Simulation summary

crystal & system & theory & remark & overall reaction energy per atom removed [eV] \\
\hline
InF$_3$ surface with (01$\bar{1}$2) orientation & reaction In* + 3 F* + HCl(g) → In vacancy + InF2Cl(g) + HF(g) at a top In atom (originally bonded to 6 F), in-plane supercell area: 1.17 nm2 & HSE06-D3(BJ)//r²SCAN+rVV10 & r2SCAN+rVV10 missed its lab check on which materials etch & 4.14 \\